Calculated properties

crystal & case & method & remark & result \\
\hline
N at the coincidence interface of Ru(0001) with two sheets of graphene & one solute in every 0.82 nm², 13:16 surface cells coincident, 13.9° twist, graphene lattice strained by -1% and -1% & r2SCAN+rVV10 & not checked against measurements; an idealized interface, with no sites tried inside the graphene; may not be fully relaxed & surface segregation energy of an interstitial solute from bulk Ru onto the Ru fracture surface (< 0 when bound) -3.13 eV \\
N at the Σ7 (0001) twist grain boundary in hcp Ru & one impurity atom per 1.33 nm² & DFT (r2SCAN) & not checked against measurements & free-surface segregation energy, ΔE_seg^FS, relative to interstitial solute in bulk Ru, for the lowest-energy site on either fracture surface (negative = segregation favored) -3.10 eV \\